[DFT (r2SCAN)] ordered PtS0.75Se1.25, 2D sheet (remark: doubtful): EA = 4.21 eV
[MS1] AgVF6(100) slab in C2/m, 7.8 Å slab: EA = 6.40 eV